r²SCAN+D4 gives a (010)-oriented surface of B₃NPAs (Cm) (film thickness 4.4 Å) a computed band gap of 0.3 eV.
PET-MAD-S 1.6+D3(BJ) (machine-learned potential) gives FrSnAs (P63mc) (remark: without LO-TO splitting) a highest zone-center phonon of 200 cm-1.
PET-OMat-S (machine-learned potential) predicts that Co₈CN₃ (C2/m) has a bulk modulus of 254 GPa.
r²SCANh predicts that a Ti dopant on a Sc site in AgScRb₂F₆ (R3̄) (on 1 of 4 sublattice sites) has a computed widest gap near the Fermi level of 2.618 eV, a computed gap between filled and empty levels of 2.185 eV, a net spin moment of the cell of 1 μB and a largest spin moment on one atom of 0.784 μB.